Simulation summary

We ran DFT (PBEsol) on ZnCd3As4P4 (space group P1, triclinic) and found that its cell volume per atom is 22.1 Å³ per atom.
We ran PET-OMat-S (machine-learned potential) on Mg4Mn4Sn2SiGe (space group Imm2, orthorhombic) and found that its cell volume per atom is 17.8 Å³ per atom.
When LuAl (space group Pm-3m) (+1.6% uniaxial strain along [001], other dimensions held) is calculated with r2SCAN meta-GGA (remark: without LO-TO splitting), the top zone-centre optical mode is 237 1/cm.
We ran PET-OMat-S (machine-learned potential) on HgZn3Se2Te2 (space group R3m, rhombohedral) and found that its lowest ω_opt(Γ) (< 0 if imaginary) is 21.73 1/cm.
When the titanium zirconium tin carbide TiZrSnC (space group P63mc, hexagonal) (using the ScZrSnC cell parameters) is calculated with r2SCAN meta-GGA, the electronic DOS in a window of about ±0.2 eV centered on the Fermi energy is 0.470 states/eV per atom.
When ZrRu4Ga3 intermetallic (space group P4/mmm, tetragonal) is calculated with r2SCAN meta-GGA, the phonon-limited in-plane resistivity ρab at 300 K is 18.63 micro-ohm cm, the c-axis electron-phonon resistivity at 300 K is 20.75 micro-ohm cm, the electron-phonon coupling constant λ is 0.345 and the mean free path of electrons at 300 K is 5.712 nm.
We ran HSE06+D3(BJ) on ZrSnSe2Te2 (space group C2/m, monoclinic) and found that its electronic DOS in a window of about ±0.4 eV centered on the Fermi energy is 0.134 states/eV per atom.
Measurements on unstrained BeO (P63mc) find a band gap of 10.6 eV. We ran HSE06 hybrid DFT on the beryllium oxide BeO (space group I4/m, tetragonal) (+1.5% (001) biaxial strain) and found that its calculated energy gap is 8.12 eV.